Simulation summary

* Sr2Gd5As3Te4 (I4/mmm, No. 139): r2SCAN meta-GGA shear modulus 35 GPa, Young's modulus 87 GPa
* Be2GeSiN4 (Pmn21): r2SCAN meta-GGA shear modulus 171 GPa, Young's modulus 408 GPa
* Sr13La2Cu2Pd2Ti6O35 (Cm, No. 8): r2SCAN meta-GGA shear modulus 85 GPa, Young's modulus 214 GPa
* Rb3As2Cl9 (P-3m1): r²SCAN+rVV10 shear modulus 11 GPa, Young's modulus 28 GPa